Calculated properties

ordered HgTe₀.₈S₀.₂ in R3m
functional: r2SCAN+rVV10
minimum Hg–S interatomic distance: 2.55 Å
minimum Hg–Te interatomic distance: 2.80 Å

Cr₃P₄O₁₄ in P-1
functional: r2SCAN+U
minimum P–O interatomic distance: 1.48 Å
minimum Cr–O interatomic distance: 1.94 Å

BaI₂ (barium iodide) in P-62m
functional: r2SCAN+rVV10
minimum Ba–I interatomic distance: 3.45 Å

Cu₅Na₈O₁₀ in Cm
functional: r2SCAN
minimum Cu–O interatomic distance: 1.82 Å
minimum Na–O interatomic distance: 2.28 Å

TaMnSr₂O₆ in P2₁/c
functional: r2SCAN+U
minimum Mn–O interatomic distance: 1.93 Å
minimum Ta–O interatomic distance: 1.97 Å
minimum Sr–O interatomic distance: 2.55 Å

PtRb₂S₂ in Immm
functional: r2SCAN+rVV10
minimum Pt–S interatomic distance: 2.37 Å
minimum Rb–S interatomic distance: 3.35 Å

SnSr₂F₈ in C2/m
functional: r2SCAN
minimum Sn–F interatomic distance: 1.94 Å
minimum Sr–F interatomic distance: 2.40 Å

Pd₂BaO₃ in I4₁/amd
functional: r2SCAN
minimum Pd–O interatomic distance: 2.00 Å
minimum Ba–O interatomic distance: 2.65 Å

Cd₁₃Rb in Fm-3c
functional: r2SCAN
dNN(Cd–Cd): 2.88 Å
minimum Rb–Cd interatomic distance: 4.02 Å

Ag2AlSbTe4 in I-4
functional: r2SCAN+rVV10
minimum Al–Te interatomic distance: 2.63 Å
minimum Ag–Te interatomic distance: 2.77 Å
minimum Sb–Te interatomic distance: 2.98 Å

monoclinic SiP2O7 in P21/c
functional: r2SCAN
minimum P–O interatomic distance: 1.50 Å
minimum Si–O interatomic distance: 1.74 Å

AgFe(SO4)2 in C2/m
functional: r2SCAN+U
minimum S–O interatomic distance: 1.44 Å
minimum Fe–O interatomic distance: 1.97 Å
minimum Ag–O interatomic distance: 2.40 Å

SrO₂ (strontium peroxide) in P4₂/mnm
functional: r2SCAN
dNN(O–O): 1.46 Å
minimum Sr–O interatomic distance: 2.34 Å

Be₃ZnRbF₉ in P-6c2
functional: r2SCAN
minimum Be–F interatomic distance: 1.53 Å
minimum Zn–F interatomic distance: 2.02 Å
minimum Rb–F interatomic distance: 2.83 Å

CuAl2Cr3Se8 in R3m
functional: r2SCAN
minimum Cu–Se interatomic distance: 2.40 Å
minimum Al–Se interatomic distance: 2.41 Å
minimum Cr–Se interatomic distance: 2.50 Å

ScBiCa₂O₆ in P2₁/c
functional: r2SCAN
minimum Bi–O interatomic distance: 2.10 Å
minimum Sc–O interatomic distance: 2.10 Å
minimum Ca–O interatomic distance: 2.33 Å

Ba2Fe2N3 in Cmce
functional: r2SCAN
minimum Fe–N interatomic distance: 1.80 Å
minimum Ba–N interatomic distance: 2.85 Å

Ru(SO4)2 in C2/m
functional: r2SCAN+rVV10
minimum S–O interatomic distance: 1.41 Å
minimum Ru–O interatomic distance: 1.96 Å

Cu₂TiP in I4₁/amd
functional: r2SCAN
minimum Cu–P interatomic distance: 2.37 Å
minimum Ti–P interatomic distance: 2.49 Å

NdNaO₂ in I4₁/amd
functional: r2SCAN
minimum Na–O interatomic distance: 2.40 Å
minimum Nd–O interatomic distance: 2.40 Å

GaMg₂CuSe₄ in I-42m
functional: r2SCAN
minimum Ga–Se interatomic distance: 2.43 Å
minimum Cu–Se interatomic distance: 2.46 Å
minimum Mg–Se interatomic distance: 2.56 Å

RhCaF₅ in C2/c
functional: r2SCAN
minimum Rh–F interatomic distance: 1.96 Å
minimum Ca–F interatomic distance: 2.19 Å

Sr3P4 in Fdd2
functional: r2SCAN+rVV10
dNN(P–P): 2.23 Å
minimum Sr–P interatomic distance: 3.02 Å

Tl₄SiS₄ in Cc
functional: r2SCAN+rVV10
minimum Si–S interatomic distance: 2.12 Å
minimum Tl–S interatomic distance: 2.92 Å